First-principles data

| crystal | system | method | remark | molecular ΔE_ads (negative for binding) [eV] |
|---|---|---|---|---|
| bare NiAl(110) slab | bis(ethylcyclopentadienyl)ruthenium adsorbed on a full inhibitor layer of butanethiol (bound by BuSH → C4H9S* + ½ H2; 6.5 per nm²), less one molecule per cell,, 0.92 nm² of surface per supercell | rev-vdW-DF2//r2SCAN+rVV10 | not checked against measurements; the reference layer relaxed to a lower form | -0.71 |
| bare TiN(100) | tricarbonyl(trimethylenemethane)ruthenium adsorbed on a full inhibitor layer of 1,3-diisopropylimidazol-2-ylidene (bound by IiPr → C9H15N2* + ½ H2; 1.7 per nm²), less one molecule per cell,, 1.78 nm² cell | r2SCAN+rVV10 | not checked against measurements | -1.44 |
| Ru(0001) (clean surface) | bis(acetylacetonato)dicarbonylruthenium adsorbed on a full inhibitor layer of bis(dimethylamino)dimethylsilane (bound by SiMe2(NMe2)2 → SiC6H17N2* + ½ H2; 1.9 per nm²), less one molecule per cell,, 1.57 nm² of surface per supercell | optB88-vdW//r2SCAN+rVV10 | not checked against measurements | -2.31 |
| amorphous SiO2 with 4.1 OH per nm² | tris(methylcyclopentadienyl)yttrium adsorbed, 1.45 nm² cell | r2SCAN+rVV10 | not checked against measurements; one patch of a glass that a learned potential made; the slab has a lower form | -1.41 |
| bare amorphous Al2O3 | tetrakis(dimethylamido)hafnium adsorbed on a full inhibitor layer of aniline (bound by aniline → C6H6N* + H*; 2.7 per nm²), 1.11 nm² cell | HSE06-D3(BJ)//r2SCAN+rVV10 | not checked against measurements; one patch of a glass that a learned potential made | -1.35 |
| amorphous TiO2 with an OH density of 4.1 per nm², holding the product of O-H* + MoO2Br2 → O-MoO2Br* + HBr | H2 adsorbed, 1.46 nm² of surface per supercell | rev-vdW-DF2//r2SCAN+rVV10 | not checked against measurements; one patch of a glass that a learned potential made; the precursor's own reaction is doubtful | -0.08 |
| Mo(110) (clean surface) | Si(NCO)4 adsorbed on a full inhibitor layer of aniline (bound by aniline → C6H6N* + ½ H2; 2.6 per nm²), 1.54 nm² of surface per supercell | rev-vdW-DF2//r2SCAN+rVV10 | not checked against measurements | -0.65 |
| hydroxylated rutile SnO2(110), with 4.7 terminal OH and 4.7 bridging OH per nm² | Mo(CO)6 adsorbed, 1.29 nm² of surface per supercell | optB88-vdW//r2SCAN+rVV10 | not checked against measurements; sensitive to the slab's thickness | -0.51 |
| W(110) (clean surface) | trichloro(cyclopentadienyl)hafnium adsorbed on a full inhibitor layer of (dimethylamino)trimethylsilane (bound by SiMe3(NMe2) → SiC5H14N* + ½ H2; 2.0 per nm²), 1.48 nm² of surface per supercell | rev-vdW-DF2//r2SCAN+rVV10 | not checked against measurements | -0.48 |
| hydroxylated wurtzite ZnO(0001), with 5.6 bridging OH per nm² | tetrakis(dimethylamido)hafnium adsorbed on a full inhibitor layer of (dimethylamino)trimethylsilane (bound by SiMe3(NMe2) + H* → SiC3H9* + C2H7N; 2.8 per nm²), less one molecule per cell,, 1.44 nm² cell | optB88-vdW//r2SCAN+rVV10 | not checked against measurements; includes a rearrangement of the surface; the polar slab has an unscreened field | -1.77 |
| model of the native oxide film on cobalt, wurtzite CoO(0001) with bridging OH at a surface density of 5.7 nm⁻² | bis(dimethylamino)dimethylsilane adsorbed, 1.40 nm² of surface per supercell | HSE06-D3(BJ)//r2SCAN+rVV10 | not checked against measurements; includes a rearrangement of the surface | -0.97 |
| amorphous HfO2 surface with an OH density of 6.7 nm⁻² | bis(ethylcyclopentadienyl)ruthenium adsorbed on a full inhibitor layer of bis(dimethylamino)dimethylsilane (bound by SiMe2(NMe2)2 + H* → SiC4H12N* + C2H7N; 1.7 per nm²), less one molecule per cell,, 1.19 nm² of surface per supercell | HSE06-D3(BJ)//r2SCAN+rVV10 | not checked against measurements; one patch of a glass that a learned potential made | -1.59 |
| amorphous Si3N4 with 4.3 × 10¹⁴ F/cm² and 4.3 × 10¹⁴ NH/cm² | tetrakis(tert-butoxo)hafnium adsorbed, 1.16 nm² of surface per supercell | rev-vdW-DF2//r2SCAN+rVV10 | not checked against measurements; crowded by its periodic images; one patch of a glass that a learned potential made; the slab has a lower form | -1.09 |
| Cu(111) (clean surface) | bis(acetylacetonato)dicarbonylruthenium adsorbed on a full inhibitor layer of butanethiol (bound by BuSH → C4H9S* + ½ H2; 6.1 per nm²), 1.48 nm² of surface per supercell | rev-vdW-DF2//r2SCAN+rVV10 | not checked against measurements | -0.36 |
| Si(100)-(2×1) with one Si–NH2 and one Si–H per dimer and all Si–NH2 sites along the same edge of the row | tricarbonyl(trimethylenemethane)ruthenium adsorbed on a full inhibitor layer of butanethiol (bound by BuSH + NH2* → C4H9S* + NH3; 3.4 per nm²), less one molecule per cell,, 1.18 nm² of surface per supercell | HSE06-D3(BJ)//r2SCAN+rVV10 | not checked against measurements | -0.60 |
| amorphous WO3 with an OH density of 4.1 nm⁻², as a model of native W oxide | bis(ethylcyclopentadienyl)ruthenium adsorbed on a full inhibitor layer of 3-hexyne (bound by hexyne + H* → C6H11*; 2.7 per nm²), less one molecule per cell,, 1.46 nm² of surface per supercell | optB88-vdW//r2SCAN+rVV10 | not checked against measurements; one patch of a glass that a learned potential made | -1.25 |
| Rh(111) (clean surface) | MoCl5 adsorbed on a full inhibitor layer of aniline (bound by aniline → C6H6N* + ½ H2; 3.0 per nm²), less one molecule per cell,, 0.99 nm² of surface per supercell | optB88-vdW//r2SCAN+rVV10 | not checked against measurements; its electronic state is in doubt; r2SCAN+rVV10's magnetism here may be an artefact | -2.66 |
| Si0.5Ge0.5(100) surface in which each Si–Ge dimer has OH on Si and H on Ge, with the OH alternating between the two sides of the row | tetrakis(dimethylamido)hafnium adsorbed on a full inhibitor layer of (dimethylamino)trimethylsilane (bound by SiMe3(NMe2) + H* → SiC3H9* + C2H7N; 3.3 per nm²), less one molecule per cell,, 1.22 nm² of surface per supercell | rev-vdW-DF2//r2SCAN+rVV10 | not checked against measurements; one random arrangement of the alloy | -0.64 |